NaBa2YTi4O12 in P2/c; r²SCAN; stabilization energy due to electron self-trapping: 0.84 eV; electron polaron level depth (E_CBM − ε_pol): 1.98 eV; depth of the self-trapped electron level on Ti: 1.98 eV
BiSbClF7 in P-1; r2SCAN+rVV10; stabilization energy due to electron self-trapping: 1.45 eV; electron polaron level depth (E_CBM − ε_pol): 3.39 eV; EST (electron localised on a metal or metalloid): 1.45 eV
VSbO5 in C2/c; r2SCAN+rVV10; stabilization energy due to electron self-trapping: 0.05 eV; electron polaron level depth (E_CBM − ε_pol): 0.66 eV; EST (electron localised on a metal or metalloid): 0.05 eV
LiBiMgMoO6 in Pnma; r²SCAN; stabilization energy due to electron self-trapping: 0.83 eV; electron polaron level depth (E_CBM − ε_pol): 1.93 eV; EST (electron localised on a metal or metalloid): 0.83 eV